* Sb2OSe2 (P4/nmm): r²SCAN+D4 exfoliation energy 26.8 meV/Å², exfoliation energy without the dispersion term 12.38 meV/Å²
* BiTaO4 (Pbcn): DFT-r2SCAN density 8.83 g/cm³, energy above competing phases 31 meV/atom, cohesive energy 6.00 eV/atom; vs measured: BiTaO4 (phase not stated): density = 9.149 g/cm³ (from XRD lattice parameters)